First-principles data

At the transition-state theory on rev-vdW-DF2//r2SCAN+rVV10 level, the reaction MoCl5 → MoCl4* + Cl* at a full inhibitor layer of butanal (bound by butanal → C4H7O* + ½ H2; 3.8 per nm²) on Ru (0001), bare (1.57 nm² supercell, gas pressure 10 Pa) (remark: not checked against measurements; a higher saddle may lie on the way; from a constrained structure, not a true saddle; the adsorbed precursor is ionized, so this holds only at about one per cell; the inhibitors move aside, over an unknown barrier; the product can fall back, so it assumes a further step that takes 1 s; the top may be a constrained point on the way into the layer; with estimated vibrations) shows a log10 of the net rate per site in s⁻¹, ignoring competing reactions (250 °C) of 3.2, a log10 of the net rate per site in s⁻¹, ignoring competing reactions (400 °C) of -0.6 and a log10 of the net rate per site in s⁻¹, ignoring competing reactions (550 °C) of -3.1.
According to rev-vdW-DF2, an ordered monolayer of the phosphonic acid C4H11O3P (R-PO(OH)2 → RPO3H* + ½ H2, R = butyl) on bare (111)-oriented copper surface (remark: this kind of calculation missed its lab check) has a packing density with the lowest energy per molecule (out of 3.64, 4.55 and 5.21) of 4.55 molecules/nm².